DFT results

## RbCrI3 [C2/m], (100) surface, 20.4 Å film
DFT (r2SCAN) results
surface energy: 0.10 J/m2

## TiVMoPt [F-43m]
DFT (PBEsol) results
calculated band gap: 0.00 eV

## Ti₃Ta₂Ru₄Co [P4mm], (110) surface, film 4.3 angstroms in thickness
hybrid DFT (HSE06) results
work function: 4.36 eV

## Pb₅S₂SeTe₂ [C2/m]
GAM results
remark: doubtful
mean electron mass: 0.16 m_e